{"compound": "hexagonal tantalum nitride", "space_group": "P-6m2, #187", "system": "free-standing 1.88 nm thick (0001) film, 13 atomic layers, both faces Ta-terminated", "method": "PBEsol on rescaled r²SCAN geometries", "remark": "not checked against measurements", "energy per atom relative to the bulk crystal at 0 K (excess atoms referenced to Ta metal) [eV atom⁻¹]": 0.242, "surface energy per nominal area at 0 K (excess atoms referenced to Ta metal) [J m⁻²]": 3.41}
{"compound": "gas-phase reaction AlMe2(NHEt) → AlMe2 + NHEt", "method": "PBE0-D3(BJ)", "Al-N bond length to the leaving ligand in the reactant [Å]": 1.776, "sum of Wiberg-Mayer bond orders to the leaving ligand": 0.96, "inverse compliance constant of the breaking bond [N/m]": 376, "net Bader charge on the leaving group in the reactant [e]": -0.81, "electronic dissociation energy to unrelaxed fragments [kJ/mol]": 427}